Ru₂AcAs₂ [I4/mmm, no. 139] | r2SCAN+rVV10 | magnetic moment per atom: 0.00 μB/atom
CoCl₃O₆ [P-1, no. 2] | r2SCAN+U (remark: the magnetic order is undecided) | magnetic moment per atom: 0.10 μB/atom